Simulation summary

- La4GeTeSe2 (space group I4/mmm): HSE06 density of states within about 0.2 eV of the Fermi level 0.315 states/eV per atom